DFT results

Q: What does SCAN give for a substitutional Ga atom (Ga_C) in diamond (C) (sublattice concentration 1/54) (remark: doubtful: it includes the strain energy of another functional's geometry)?
A: The substitutional energy is 8.8 eV.

Q: What does HSE06 give for the (001) surface of IrSbTe [P213] (12.8 Å film)?
A: The calculated min. direct gap is 0.827 eV.

Task: estimate the SevenNet-l3i5 (machine-learned potential) result for CuNiPt7 [Imm2, No. 44].
Answer: bulk modulus B 225 GPa

Q: What does r2SCAN give for Y2RhPd [I4/mmm]?
A: The electronic DOS in a window of about ±0.4 eV centered on the Fermi energy is 0.498 states/eV per atom, the polycrystalline shear modulus in the Voigt-Reuss-Hill approximation is 36.38 GPa, the modulus of elasticity (Hill average) is 97.93 GPa, the Poisson's ratio (Hill) is 0.346, the polycrystalline P-wave velocity is 4.454 km/s and the polycrystalline transverse sound velocity is 2.162 km/s.